First-principles data

trinickel aluminide [Fm-3m]
functional: hybrid DFT (HSE06)
lowest optical phonon at the zone centre (negative if imaginary): 195.7 cm⁻¹

calcium peroxide [C2/c], uniaxial strain ∥ [010]: +2%
functional: DFT (r2SCAN)
lowest optical phonon at the zone centre (negative if imaginary): 170.6 cm⁻¹
mean electronic relative permittivity: 3.195
long-wavelength refractive index (mean over directions): 1.788
experimental value: unstrained CaO2 (tetragonal, I4/mmm): refractive index = 1.895 (at 589 nm)

Cd$_{3}$Zn$_{2}$Te$_{5}$ [R3m]
functional: DFT (r2SCAN)
lowest optical phonon at the zone centre (negative if imaginary): 22.50 cm⁻¹
mean lattice thermal conductivity at 300 K: 4.072 W/(m K)
lattice thermal conductivity across the c axis at 300 K: 4.424 W/(m K)
mean lattice thermal conductivity at 300 K with a single isotope of each element: 4.144 W/(m K)

Ni$_{3}$FeAl$_{4}$ [P4/mmm]
functional: hybrid DFT (HSE06)
lowest optical phonon at the zone centre (negative if imaginary): 122.1 cm⁻¹